{"compound": "ScKSiO4 (11-23)", "space_group": "P31c", "method": "r²SCAN", "remark": "perhaps lowered by a distortion", "specific surface energy [J/m^2]": 1.14}
{"compound": "RhMnPrSi2 (105)", "space_group": "I-4m2", "method": "r²SCAN", "specific surface energy [J/m^2]": 1.65}
{"compound": "epsilon-Cu3Sb (010)", "space_group": "Pmmn", "method": "r²SCAN", "specific surface energy [J/m^2]": 0.43}
{"compound": "SnAlAgSe4 (101)", "space_group": "I-4", "method": "r2SCAN+rVV10", "specific surface energy [J/m^2]": 0.56}